Calculated properties

Crystal	Symmetry	System	Method	ΔE relative to the WC-type structure [meV per atom]
molybdenum phosphide	P63/mmc	started as NiAs type	PET-OMat-S (machine-learned potential)	89.02
tungsten phosphide	Fm-3m	-	PET-OMat-S (machine-learned potential)	765.9